| Compound | Space group | Method | Formation energy [eV per atom] | lab value |
|---|---|---|---|---|
| Hg2WO4 | C2/c | r2SCAN+U | -1.45 | Hg2WO4 (phase not stated): formation enthalpy = -958 kJ/mol (298 K) |